Computed values

the gas-phase reaction Bi(hmds)3 → Bi(hmds)2 + hmds (hmds: bis(trimethylsilyl)amido) was studied in PBE0-D3(BJ), where its Bi-L bond length in the reactant (L = leaving ligand, bound through N) equals 2.183 Å, its Wiberg-Mayer bond order to the leaving group (total) equals 0.77, its relaxed force constant of the cleaved bond, before cleavage equals 180 N/m, its Q_Bader(L), L = leaving ligand, reactant geometry equals -0.54 e and its electronic dissociation energy to unrelaxed fragments equals 308 kJ mol⁻¹.